Simulation summary

2H-ScCuO2 (P63/mmc), -1.6% biaxial strain in the (0001) plane / PET-OMat-S (machine-learned potential) / energy relative to the unstrained cell: 4.681 meV/atom / mean in-plane stress, positive in tension: -3.677 GPa
AlScGa4In2Se12 (P1), +0.75% biaxial strain in the (010) plane / PBEsol0 (remark: doubtful: it includes the strain energy of another functional's geometry) / energy relative to the unstrained cell: 0.998 meV/atom